| compound | space group | case | theory | electronic density of states near the Fermi level (within about 0.2 eV) [states/eV per atom] |
|---|---|---|---|---|
| WSnS₄ | No. 12 | sheet, number of layers: 2 | r²SCAN+rVV10 | 0.267 |
| HfNb2MoC4 | C2/m | (010) surface, 6.3 Å film | HSE06 | 0.283 |